## Al$_2$InScO$_6$ (space group No. 164)
MACE-MPA-0 (machine-learned potential) results
atomic volume: 11 A^3/atom

## LaCoAs (space group I41md)
SevenNet-l3i5 (machine-learned potential) results
atomic volume: 21 A^3/atom